First-principles data

formula & space group & case & theory & result \\
\hline
SrMgF$_{4}$ (strontium magnesium tetrafluoride) & R$\bar{3}$m & - & PET-MAD-S 1.6 (machine-learned potential) & lowest Γ-point phonon frequency excluding acoustic modes (imaginary reported as negative) -118.9 cm^-1 \\
CoNiCu2 & Cmmm & - & MACE-MPA-0 (machine-learned potential) & lowest Γ-point phonon frequency excluding acoustic modes (imaginary reported as negative) 93.91 cm^-1 \\
AlBNP & P3m1 & lattice fixed to that of GaBNP & r2SCAN & lowest Γ-point phonon frequency excluding acoustic modes (imaginary reported as negative) 195.8 cm^-1 \\
LaYO3 & P3m1 & at 10 GPa & PBEsol & lowest Γ-point phonon frequency excluding acoustic modes (imaginary reported as negative) 134.0 cm^-1; relative permittivity ε$_{r}$ (electronic contribution, averaged over directions) 4.809 \\